Simulation summary

Task: estimate the r2SCAN+rVV10 result for orthorhombic Rb$_5$Te$_2$I$_2$ (space group Cmce).
Answer: average Bader volume of Rb 30.6 Å³, average Bader volume of Te 58.7 Å³ and average Bader volume of I 63.1 Å³

Task: estimate the DFT-r2SCAN result for tetragonal Li$_2$Nb$_2$OsIrGa$_2$ (space group P-4m2).
Answer: Im ε$_{inter}$ at ħω = 0.5 eV 12, Im ε$_{inter}$ at ħω = 0.75 eV 3.8, Im ε$_{inter}$ at ħω = 1 eV 1.5, Im ε$_{inter}$ at ħω = 1.25 eV 1.9, Im ε$_{inter}$ at ħω = 1.5 eV 6.1 and Im ε$_{inter}$ at ħω = 2 eV 20

Q: What does DFT-r2SCAN give for Sc3CoIn3Sn2 (space group P-62m)?
A: The Co spin moment magnitude (with SOC) is 1.01 μ_B.

Q: What does r2SCAN+rVV10 give for cubic ordered Rb$_{0.25}$Na$_{0.75}$CaCl$_3$ (space group Im-3)?
A: The mean atomic volume is 26.7 Å³ per atom.